DFT results

[DFT (r2SCAN)] CaZn2 (space group Imma): temperature coefficient of resistivity at 300 K = 0.35 % per K, volume resistivity at 77 K = 3.9 μΩ cm, 8 nm wire resistivity at 300 K along the best of three axes = 36 μΩ cm, current-weighted MFP at 300 K = 7.7 nm, transport relaxation time τ_tr (Drude model, 300 K) = 11 fs, κ_e (Wiedemann–Franz, 300 K) = 34 W/m·K
[HSE06+SOC] BaCaTaN3 (space group Cmcm), holes: maximum power factor divided by relaxation time at 300 K = 36 ×10¹⁰ W/(m K² s), maximum power factor divided by relaxation time at 600 K = 78 ×10¹⁰ W/(m K² s), maximum power factor divided by relaxation time at 900 K = 110 ×10¹⁰ W/(m K² s)
[r²SCAN+rVV10] barium hexathiohypodiphosphate (space group P2₁/c): √⟨u²⟩ per Cartesian component for Ba at 0 K = 0.043 Å, √⟨u²⟩ per Cartesian component for P at 0 K = 0.048 Å, √⟨u²⟩ per Cartesian component for S at 0 K = 0.057 Å
[hybrid DFT (HSE06)] ZnSnP₁₄ (space group Pnma), holes: Seebeck coefficient α for a doping density of 1e+18/cm³ at 600 K = 698 μV K⁻¹, Seebeck coefficient α for a doping density of 1e+19/cm³ at 600 K = 499 μV K⁻¹, Seebeck coefficient α for a doping density of 1e+20/cm³ at 600 K = 303 μV K⁻¹, Seebeck coefficient α for a doping density of 1e+21/cm³ at 600 K = 117 μV K⁻¹
[DFT (r2SCAN)] AgSnO(AsO₄) (space group C2/c): vibrational contribution to the free energy at 50 K = 66 meV/atom, vibrational contribution to the free energy at 100 K = 64 meV/atom, vibrational contribution to the free energy at 200 K = 52 meV/atom, vibrational contribution to the free energy at 298 K = 32 meV/atom, vibrational contribution to the free energy at 600 K = -65 meV/atom, vibrational contribution to the free energy at 1000 K = -247 meV/atom
[r²SCAN+SOC] SrCu2SiSe4 (space group I222) (remark: The undoped crystal's own electrons and holes change the coefficient by 10 μV/K or more up to 10¹⁸ per cm³ at 900 K, and the second set's often at heavier doping and lower temperature too. Those values hang on the gap, and on giving electrons and holes the same relaxation time. r2SCAN usually makes a gap too narrow. HSE06 gives these bands a gap of 1.31 eV): undoped conductivity σ divided by scattering time τ at 300 K = 2.8e-06 ×10¹⁸ per Ω m s, undoped conductivity σ divided by scattering time τ at 600 K = 0.0046 ×10¹⁸ per Ω m s, undoped conductivity σ divided by scattering time τ at 900 K = 0.068 ×10¹⁸ per Ω m s
[DFT (r2SCAN)] Na₃VOS₃ (space group Pnma): Fröhlich coupling constant α for electrons = 7.29, α_h = 5.41, hole-polaron binding energy E_b = 183 meV, mean polar LO phonon energy = 31 meV
[DFT (r2SCAN)] Ca₂ZrTiGe₂O₁₀ (space group P1̄): vibrational contribution to the free energy at 50 K = 69 meV/atom, vibrational contribution to the free energy at 100 K = 68 meV/atom, vibrational contribution to the free energy at 200 K = 59 meV/atom, vibrational contribution to the free energy at 298 K = 43 meV/atom, vibrational contribution to the free energy at 600 K = -41 meV/atom, vibrational contribution to the free energy at 1000 K = -208 meV/atom